Computed values

| Formula | Symmetry | Method | Result |
|---|---|---|---|
| Na8PdBi7Sb2 | #123 | r2SCAN+rVV10, for its lowest face | surface energy 0.42 J/m²; work function 3.59 eV |
| Mg2Pd5HgPb2 | #160 | r²SCAN | calculated band gap 0.0 eV |